Calculated properties

Compound & Case & Functional & Remark & Lower-bound log₁₀ uptake-rate ratio, TiN(100)/Si3N4, at 150 °C & Lower-bound log₁₀ uptake-rate ratio, TiN(100)/Si3N4, at 250 °C & Lower-bound log₁₀ uptake-rate ratio, TiN(100)/Si3N4, at 350 °C & Upper limit of the common logarithm of the ratio of the uptake rate on the (100) surface of TiN to that on Si3N4 at 150 °C & Upper limit of the common logarithm of the ratio of the uptake rate on the (100) surface of TiN to that on Si3N4 at 250 °C & Upper limit of the common logarithm of the ratio of the uptake rate on the (100) surface of TiN to that on Si3N4 at 350 °C \\
\hline
bare TiN(100) compared with a-Si3N4 terminated by 4.3 NH2 and 4.3 NH groups per nm² & initial uptake of tricarbonyl(trimethylenemethane)ruthenium after the inhibitor pyrrole (100 Pa; a full layer wherever it stays), precursor at 10 Pa & transition-state theory on rev-vdW-DF2//r2SCAN+rVV10 (no better than guessing on published processes) & this method missed its lab check on sticking probabilities; first steps on ideal surfaces, not a film's selectivity; one patch of a glass that a learned potential made; the limits are for a further step that takes 1 s or no time; the slab has a lower form; this approach missed its lab check on selectivity; uptake on Si3N4 is rough; uptake on TiN(100) is rough & -17.1 & -14.6 & -12.6 & -6.0 & -3.9 & -3.6 \\